DFT results

Within r²SCAN, CoMn3Si(201) surface (P213) is found to have an electron work function of 4.38 eV.
Within r²SCAN, TiVW2 (Immm) is found to have a total magnetic moment per atom of 0.00 μB per atom.
Sr2ScNbO6 (P21/c) was studied in r²SCAN, where its average volume per atom equals 13.1 Å³ per atom.
Within r²SCAN, Ni12Sc2P7 (P-6) is found to have a ξ_0 (clean limit, r2SCAN) of 899 nm, a clean-limit London penetration depth (r2SCAN) of 127 nm, a r2SCAN-calculated λ × mean-squared phonon energy of 235 meV² and an electron-phonon-coupling-weighted log-average phonon energy of 18.9 meV.
Within r²SCAN, SrYScTe4 (P2/m) is found to have a density of 4.97 g/cm³, an E_compound − E_competing phases of 28 meV atom⁻¹ and an atomisation energy per atom of 4.39 eV per atom.
Within the Boltzmann equation for a metal (on r2SCAN's electron-phonon coupling, with PBEsol's spin-orbit correction), Ru3Ta2Ca (P4/mmm) is found to have a r2SCAN electron mean free path at 300 K, including any spin-orbit correction of 21.4 nm, a ρ_ph(300 K) from r2SCAN with any SOC correction of 29.99 uOhm cm, a ρ(300 K) for 8 nm × 8 nm wire (r2SCAN, SOC-corrected where applicable) of 73.8 uOhm cm, a Drude relaxation time at 300 K of 40.29 fs, a ρ_max/ρ_min over directions (r2SCAN, SOC-corrected where applicable) of 1.04 and an electrical resistivity due to phonon scattering at 300 K in the direction of highest conductivity (r²SCAN plus any spin-orbit coupling correction) of 29.28 uOhm cm.
Within HSE, ZnMg2S3 (Cc) is found to have a BTE-calculated κ_latt in the direction of easiest heat flow at 300 K (DFT-HSE06) of 13.92 W/(m K).
Within r²SCAN, Ti8Si (I4/mmm) is found to have a mean interband contribution to Im ε between 800 and 2500 nm of 51.5, a mean absorption cross section per unit volume of a small sphere in water at wavelengths from 700 to 1350 nm of 5.0 μm² per μm³ and a mean absorption cross section per unit volume of a small sphere in water at wavelengths from 400 to 700 nm of 13.7 μm² per μm³.
Nb2TaB6(11-26) surface (P6/mmm) was studied in r2SCAN+rVV10, where its electron work function equals 4.35 eV.
Within Boltzmann equation in r2SCAN, nickel(II) pyrovanadate (P21/c) is found to have a relative coherence contribution to the lattice thermal conductivity at 300 K (BTE, r2SCAN) of 5.44 % and an average phonon linewidth-to-frequency ratio at 300 K from the Boltzmann transport equation with r2SCAN of 1.41 %.
TiPdF6 (R-3) was studied in r²SCAN, where its total magnetic moment per atom equals 0.00 μB per atom.
ordered Mg0.8Zn0.2Se (R3m) (temperature: 300, mass of: Mg, mass: 65.4) was studied in Boltzmann equation in r2SCAN, with Mg's mass set to 65.4, where its κ_l,avg (300 K, BTE, r2SCAN, mass of one element modified) equals 12.06 W/(m K), its phonon thermal conductivity κ_ph in the highest-κ direction at 300 K, from the Boltzmann equation with r2SCAN and a modified mass for one element equals 12.94 W/(m K), its smallest principal component of the lattice thermal conductivity tensor at 300 K from the Boltzmann transport equation with r²SCAN and a modified mass for one element equals 10.30 W/(m K), its κ_lat anisotropy ratio (max/min) at 300 K from the r2SCAN phonon BTE with mass substitution on a single element equals 1.26, its r2SCAN BTE isotope-pure κ_ph at T = 300 K, averaged over directions, with one element assigned a different mass equals 12.68 W/(m K) and its r²SCAN BTE mode-averaged phonon linewidth normalized by frequency at 300 K with mass substitution on one element equals 0.93 %.